{"compound": "wurtzite AlN with Li on 16.7% of the cation sites and Ta on 16.7% of the cation sites", "system": "stress-free, one quasi-random Al32Li8Ta8N48 cell, single domain", "method": "r2SCAN meta-GGA", "remark": "the same calculation in r2SCAN+rVV10 missed its lab check; uncertain, as one strain is very soft", "d31 [pm/V]": -8.7, "d15 [pm/V]": -0.9}
{"compound": "gaseous PGMEA⁺", "system": "doublet, rearranged, cation of: 1-methoxy-2-propyl acetate", "method": "ωB97X-D3(BJ)", "min. signed Hirshfeld charge on one O atom [e]": -0.11, "most positive Hirshfeld charge on a single O atom [e]": -0.07, "lowest integrated spin density on a single O atom (Hirshfeld partitioning)": 0.00, "maximum Hirshfeld spin population on a single O atom": 0.17}
{"compound": "an adlayer of CoCp on Si-terminated CoSi2(111)", "system": "1.12 nm² cell", "method": "rev-vdW-DF2", "work function at a coverage of 3.6 per nm² [eV]": 3.86, "mean net charge per adsorbate from Bader analysis, coverage 3.6 per nm² [e]": -0.21}
{"compound": "wurtzite AlN with In on 8.33% of the cation sites and Y on 8.33% of the cation sites", "system": "stress-free, one quasi-random Al40In4Y4N48 cell", "method": "r²SCAN+rVV10", "mass density [g/cm^3]": 3.940, "effective frequency of polar phonons polarized perpendicular to c [cm⁻¹]": 615, "effective frequency of polar phonons polarised along c [cm⁻¹]": 554}
{"compound": "gaseous Ge(vinyl)4", "system": "name: tetravinylgermane", "method": "B2GP-PLYP-D3(BJ)//ωB97X-D3(BJ)", "remark": "not checked against measurements", "IP_vert [eV]": 9.47, "adiabatic ionisation potential (AIP) for forming the rearranged cation [eV]": 8.01}
{"compound": "TiF4 adsorbed on C49 TiSi2(021) with Si termination (a < c < b setting)", "method": "rev-vdW-DF2", "remark": "this method missed its lab check on binding energies", "harmonic Gibbs free energy of adsorption at 10 Pa and 200 °C [eV]": 0.83, "harmonic Gibbs free energy of adsorption at 10 Pa and 300 °C [eV]": 1.04, "harmonic Gibbs free energy of adsorption at 10 Pa and 400 °C [eV]": 1.26}
{"compound": "HfO2 in the polar orthorhombic Pca2_1 phase", "system": "(011) epitaxial film, in-plane biaxial strain -2%", "method": "r2SCAN meta-GGA", "remark": "not checked against measurements", "a-axis lattice parameter [Å]": 5.142, "b lattice parameter [Å]": 5.034, "c-axis lattice parameter [Å]": 5.047}
{"compound": "diffusion of the Co vacancy along the coincidence interface of B20 CoSi(001) with two sheets of graphene", "system": "cell matching 4:15, misorientation 15°, strain on graphene 0.8%/-3%", "method": "rev-vdW-DF2", "remark": "the same calculation in r2SCAN missed its lab check; an idealized interface; not relaxed in its magnetic state; the interface was relaxed in a higher electronic state", "defect segregation energy with respect to bulk CoSi (negative = bound) [eV]": -0.54}
{"compound": "gas-phase reaction GeH3Br → GeH2 + HBr", "method": "ωB97M-V", "remark": "not checked against measurements", "one-step enthalpic barrier at 298 K [kJ/mol]": 215.4, "activation Gibbs energy ΔG‡ at 298 K and 1 bar for a single step [kJ/mol]": 211, "activation Gibbs energy ΔG‡ at 500 K and 1 bar for a single step [kJ/mol]": 208, "activation Gibbs energy ΔG‡ at 700 K and 1 bar for a single step [kJ/mol]": 205, "ΔS^‡ for one step at 298 K, 1 bar [J/(mol K)]": 15}
{"compound": "tetragonal (P4mm) KNbO3(001) sandwiched between NiO2-terminated LaNiO3(001) electrodes under short-circuit conditions", "system": "17 cation-containing layers, KO facing the electrodes, cubic LaNiO3 perovskite strained into registry with the film, atomically abrupt, monodomain", "method": "LDA on r²SCAN+rVV10 geometries", "remark": "the same calculation in r2SCAN+rVV10 missed its lab check; sensitive to spin; carriers spilled into the film in r2SCAN+rVV10, so barriers and fields reflect a pinned band edge, not the interface; includes any change in the interface's bonding", "Δφ_Bn on switching P from pointing toward the electrode to pointing away from it [eV]": 0.58}
{"compound": "clean W(110)", "system": "reaction Hf(NMe2)4 → C8H23HfN4* + H* (by C-H scission; Hf(NMe2)4 = tetrakis(dimethylamido)hafnium) at a full inhibitor layer of ethanethiol (bound by EtSH → C2H5S* + ½ H2; 6.1 per nm²), A = 1.48 nm², P = 10 Pa", "method": "transition-state theory on rev-vdW-DF2//r²SCAN+rVV10", "remark": "not checked against measurements; assumes that the H is carried off; other bonds change too; the inhibitors move aside, over an unknown barrier; with estimated vibrations", "log10 of the net rate per site in s⁻¹ at 150 °C, ignoring competing reactions": -30.3, "log10 of the net rate per site in s⁻¹ at 250 °C, ignoring competing reactions": -25.8, "log10 of the net rate per site in s⁻¹ at 350 °C, ignoring competing reactions": -22.7}
{"compound": "Cr + Pt system (two neutral atoms in free space)", "system": "collision: head-on, energy: CM frame, electronic state: lowest found", "method": "scalar-relativistic ωB97M-V", "remark": "not checked against measurements; lacks spin-orbit coupling, which matters here", "minimum interatomic separation R_min in a collision at 1 eV [Å]": 1.781, "minimum interatomic separation R_min in a collision at 3 eV [Å]": 1.691, "minimum interatomic separation R_min in a collision at 10 eV [Å]": 1.522, "minimum interatomic separation R_min in a collision at 30 eV [Å]": 1.315, "minimum interatomic separation R_min in a collision at 100 eV [Å]": 1.074}
{"compound": "Li in place of Al at the 180° domain wall on (11-20) in wurtzite AlN", "system": "the armchair inversion boundary, charge -2, one defect per 107 Å² of wall", "method": "r²SCAN on r²SCAN+rVV10 geometries", "remark": "not checked against measurements; uncorrected for its images' field, which can attract the wall", "defect binding energy at the domain wall, where positive values favour binding [eV]": 0.112, "defect energy offset between the two domains, magnitude [eV]": 0.000}
{"compound": "amorphous In-Zn oxide (In:Zn = 1:2)", "system": "Zn atom (bonded to 4 O; 3.69 Å from the defect) at interstitial H (charge -1; as H on metal; nearest metals Zn at 1.7 Å, Zn at 1.8 Å, In at 2.1 Å, Zn at 3.1 Å and Zn at 3.7 Å)", "method": "r2SCAN meta-GGA", "remark": "not checked against measurements; a learned potential made the glass; usually not the lowest form at this charge; without the cell's charged background, about 0.2 eV higher per unit of positive charge; with the core hole its sign may differ", "initial-state zinc 1s core-electron binding energy minus its mean value in the film without defects [eV]": 0.56, "Zn 1s binding energy shift without final-state effects, relative to the same atom in the absence of the defect [eV]": -0.07}
{"compound": "reaction Al(acac)(CH3)2* → Al(CH3)2* + acac* on Ru(0001)", "system": "acac: acetylacetonate", "method": "RPBE//rev-vdW-DF2", "remark": "only an estimate, as no saddle converged; further bonds break past the saddle", "transition-state energy relative to the gas-phase reactant [eV]": 1.34}
{"compound": "amorphous InGaZnO4", "system": "O atom (bonded to 2 In and 1 Ga at 1.93 to 2.19 Å), defect-free, quenched sample 4", "method": "r2SCAN meta-GGA", "remark": "such values missed their lab check; a learned potential made the glass", "electric quadrupole coupling constant C_Q of the O-17 nucleus [MHz]": 4.18, "quadrupolar asymmetry parameter η_Q": 0.33}